DFT results

DD-PBE0 on HSE06 geometries run on B1 MgO, technetium-for-magnesium substitution, charge 0, spin 1/2, about D4h symmetry, nucleus: Tc with 6 O at 2.15 to 2.21 Å, part of the defect and with the most spin (remark: not checked against measurements) finished: e²qQ/h of ⁹⁹Tc = 45.9 MHz
r²SCAN on HSE06 geometries run on monoclinic HfO2 (P21/c), Tc on Hf's site, charge +1, spin 1, about C1 symmetry, nucleus: Tc with 7 O at 1.93 to 2.15 Å, part of the defect and with the most spin (remark: not checked against measurements) finished: e²qQ/h of ⁹⁹Tc = -25.4 MHz